PBE gives orthorhombic V3AsN (space group Cmcm) an average volume per atom of 12 Å³/atom.
PET-OMAD, Reuss's bound at 300 K (on a structure that the potential relaxed and DFT didn't) gives cubic NbOsSb (space group F-43m) a MLFF Reuss bound on the bulk modulus at T = 300 K of 175 GPa.
PBEsol gives cubic Rh3InN (space group Pm-3m) a net magnetic moment μ of 0.0 μB per atom.
r²SCAN predicts that monoclinic RbKSnO2 (space group P2_1/m) has a net magnetic moment μ of 0.0 μB per atom.
r²SCAN gives tetragonal MgBeF4 (space group I-4) an average volume per atom of 19 Å³/atom.
HSE06 with spin-orbit coupling where it matters predicts that chalcopyrite ZnSiAs2 (space group I-42d) (carriers: both) has an electron effective mass m* of 0.34 mₑ.
a symmetry test for piezoelectricity predicts that KHoTi2O6 (space group C2/m) has a magnitude of d_33 along [001] of 0.0 pC/N, a max. k_t² of 0.0 %, a maximum longitudinal piezoelectric coefficient d_33 of 0.0 pC/N, a maximum longitudinal piezoelectric stress coefficient of 0.00 C/m², a highest e31,f of a substrate-clamped film of 0.00 C/m² and a maximum longitudinal piezoelectric voltage coefficient of 0 mV m/N.
r²SCAN gives CsPbBiS3 (space group P3m1) a mass density of 6.02 g/cm3, a decomposition energy ΔE_d (compound minus competing phases) of 4 meV atom⁻¹ and an energy of cohesion of 3.26 eV per atom.
PBEsol with the coupling to phonons gives hexagonal Mg3AgAl3Si2 (space group P-62m) a Sommerfeld constant γ of 9.56 mJ/(mol K²).
r2SCAN, of the electrons alone predicts that cubic SrI2 (space group Fm-3m) has a birefringence δ of 0.000 and an optical refractive index of 1.912. Experimentally, SrI2 (Pbca) has a refractive index of 2.05 (at 435 nm, Eu-doped scintillator, at emission maximum).
anisotropic Eliashberg theory in PBEsol gives hexagonal ZrRhGe (space group P-62m) an anisotropic Eliashberg T_c of 6.0 K.
r²SCAN gives tetragonal ThCo2B2 (space group I4/mmm) a formation enthalpy of -0.5 eV per atom.
HSE06 predicts that HeCa2Si (space group Fm-3m) has a formation enthalpy of -0.3 eV per atom.
r²SCAN gives cubic PuMgRh2 (space group Fm-3m) a formation enthalpy of -0.6 eV per atom.
r²SCAN predicts that monoclinic TiOF2 (space group C2) has an average volume per atom of 13 Å³/atom.
r2SCAN+rVV10 gives orthorhombic NaLiAg2Te2 (space group Pmn2_1) a formation enthalpy of -0.6 eV per atom.